First-principles data

Formula; Space group; Case; Functional; Remark; Result
Si₀.₅Ge₀.₅(100)-(2×1) with its dimer atoms each bearing one H; -; "etch step (*Ge)(*Si)SiF2 + HF(g) → (*Si)SiF3 + *GeH (HF breaking the Si-Ge back bond; once the site has reacted with 1 HF), Si site, starting bond distances to F/F/Si/Ge = 1.60/1.60/2.35/2.38 Å, 1.22 nm² cell"; r2SCAN+rVV10; one random arrangement of the alloy; "r(Si–F) for the newly formed bond, product 1.58 Å; r(Ge–H) for the newly formed bond, product 1.54 Å"
SiGe (F-43m) with C on 6.25% of the Ge sites (1.5×10²¹ cm⁻³); -; ordered alloy, periodic array of neutral dopants, at the undoped r2SCAN lattice, no spin-orbit coupling; LAK on r2SCAN geometries; not checked against measurements; height of the L valley above the bottom of the conduction band in the pure host 0.451 eV
cyclo[C(O)CHCHCHCHCHCHCH] adsorbed on Cu(111); -; -; optB88-vdW//rev-vdW-DF2; the same calculation in rev-vdW-DF2 missed its lab check; energy of formation from H₂O(g), CH₄(g) and H₂(g) 9.65 eV
amorphous InGaZnO_x (In/Ga/Zn molar ratio 1/2/1); -; "O atom (bonded to 1 In and 2 Ga; 3.99 Å from the defect) at interstitial H (charge -1; as a hydroxyl; nearest metals Ga at 2.3 Å, In at 2.5 Å, Ga at 2.6 Å, In at 2.8 Å and Ga at 2.9 Å)"; r2SCAN; "such values missed their lab check; a learned potential made the glass; it may ionize in a larger cell; metals trap two of the electrons, and in HSE06 such forms are almost never as stable as charge +1; includes a lasting rearrangement of the glass"; "¹⁷O QCC (C_Q) 4.07 MHz; EFG tensor asymmetry 0.88"
HfSiO₄; I4₁/amd, No. 141; nitrogen at the oxygen position (NO), charge +2, spin 1/2, about C1 symmetry, nucleus: O with 1 Si at 1.60 Å and 2 Hf at 2.14 to 2.31 Å, 2.8 Å from the atom with the most spin; HSE06; a lower, rearranged state exists; p-orbital spin population in the atom's PAW sphere 0.022 electrons
a-Ta₂O₅ with a surface OH coverage of 4.7 per nm²; -; reaction Hf(OiPr)4 → Hf(OiPr)3* + OiPr* (Hf(OiPr)4 = tetraisopropoxohafnium), simulation cell cross-section 1.27 nm²; optB88-vdW//r2SCAN+rVV10; "r2SCAN+rVV10 missed its lab check on barriers; crowded by its periodic images; one patch of a glass that a learned potential made; the adsorbed molecule has a nearly broken bond; the saddle may be that of another motion; the slab has a lower form"; surface reaction barrier starting from the adsorbed state 0.87 eV
clean (110) surface of RuAl; -; "Pt atom (in C8H12Pt; bonded to 3 C, and to Al and 2 Ru of the surface) of reacted Pt(MeCp)Me3 (split into C8H12Pt (on Al and Ru), CH3 (on Al and Ru) and H (on Ru)), coverage 1.00 × 10¹⁴ cm⁻²"; RPBE ΔSCF on r2SCAN+rVV10 geometries; "not checked against measurements; other products may be lower; less sure for a transition metal in a compound"; core-level Pt 4f7/2 binding-energy shift (relative to Pt bonded to 8 C in gaseous Pt(MeCp)Me3, after adding the adsorbate-free surface's work function) -2.11 eV
amorphous Al2SiO5; -; reaction Si-O + NH3 → Si-NH2 + H-O of one molecule with one Si-O bond, at one 1.66 Å bond picked as typical, with the attacked Si bonded to 4 O, and the leaving O to 1 Si and 2 Al at angles of 106° and 116° to the bond; rev-vdW-DF2 on r2SCAN+rVV10 geometries; "the same calculation in r2SCAN+rVV10 missed its lab check on reaction energies; a learned potential made the glass; other bonds change too; the search is unsure in glasses with a metal; the attacked bond doesn't fully break"; reaction energy ΔE referenced to the isolated molecule and the bare glass, negative if favorable 1.39 eV
CH₃NC* → CH₂NC* + H* on Ir(111); -; -; harmonic transition-state theory on optB88-vdW//rev-vdW-DF2; the same calculation in rev-vdW-DF2 missed its lab check on barriers; "log10 of the rate constant of the forward reaction in s⁻¹ at 200 °C 2.5; log10 of the rate constant of the forward reaction in s⁻¹ at 300 °C 3.9; log10 of the rate constant of the forward reaction in s⁻¹ at 400 °C 4.8; log10 of the reverse rate constant in s⁻¹ at 300 °C, per site at unit coverages 6.2"
one H atom captured by and sitting in an O vacancy of amorphous InGaZnO₄; -; Ga–H–Ga bridge in charge state -1, bonds of 1.60 and 2.12 Å, min. H···O separation 2.47 Å; r2SCAN; "a learned potential made the glass; this method's wavenumbers just missed their lab check"; "frequency of the highest harmonic H mode 1729 cm-1; QTAIM charge of H -0.47 e"
methylated silica glass (SiCOH) with three Si atoms for every two methyl groups (simulation cell Si₂₇C₁₈O₄₅H₅₄); -; one Ne atom, deepest energy well in a single cell, centered 2.25 Å from the closest atom of the undisturbed matrix, with a closest contact of 2.54 Å between Ne and H; PBE0-D3(BJ) on r2SCAN+rVV10 geometries; "not checked against measurements; the glass is a bond-switching model"; insertion energy (from the gas phase, negative when bound) -0.06 eV
the gas-phase dissociative ionization e⁻ + SiHBr2 → SiHBr + Br⁺ + 2 e⁻; -; -; CCSD(T)//ωB97X-D3(BJ); not checked against measurements; E_th (thermochemical, 0 K) 14.24 eV